Simulation summary

DFT (PBEsol) run on FeCrLa2O6 (space group Fm-3m, no. 225) (remark: not the ground state) finished: net magnetic moment = 0.7 μB/atom
DFT (PBEsol) run on ordered Sc0.6Al0.4N (space group C2/m, no. 12) finished: hole mass (harmonic mean over directions) = 0.420 m_e